DFT results

[r2SCAN] Co2In5Zn [Pnnm, #58]: E_f = -0.03 eV/atom